Computed values

[PBEsol0] CrO (P42/mmc, No. 131): magnetic moment = 0.0 Bohr magnetons per atom
[optB88-vdW] cubic spinel CoFe2O4: magnetic moment = 0.7 Bohr magnetons per atom [experiment: saturation moment per atom 0.529 μB (inverse spinel, extrapolated to 0 K)]
[WC] Cs2NiO2 (I4/mmm, No. 139), on the lattice of Rb2NiO2: magnetic moment = 0.4 Bohr magnetons per atom
[TPSS] TiRuO4 (P21/c, No. 14), +3.38% shear strain between [001] and [010]: magnetic moment = 0.2 Bohr magnetons per atom
[DFT-r2SCAN] Fe3Co2Ni (P4/mmm, No. 123), -3.6% biaxial strain in the (001) plane, other dimensions held: magnetic moment = 2.2 Bohr magnetons per atom
[DFT-PBE] NdRuO3 (Pm-3m, No. 221), on the lattice of NdCoO3 (remark: doubtful): magnetic moment = 0.6 Bohr magnetons per atom
[DFT-r2SCAN] RbMnTiF7 (Cmcm, No. 63): magnetic moment = 0.5 Bohr magnetons per atom
[r2SCAN+rVV10] rhodochrosite (MnCO3): magnetic moment = 0.0 Bohr magnetons per atom
[DFT-r2SCAN] CdFeCoF6 (C2/c, No. 15): magnetic moment = 0.8 Bohr magnetons per atom
[WC] CoAl (R-3m): magnetic moment = 0.3 Bohr magnetons per atom
[DFT-PBEsol] CdMn2ZnTe4 (Cm), +1% biaxial strain in the (001) plane: magnetic moment = 1.2 Bohr magnetons per atom
[DFT-r2SCAN] MnAl (Pm-3m, No. 221), +3% shear strain between [110] and [001]: magnetic moment = 1.6 Bohr magnetons per atom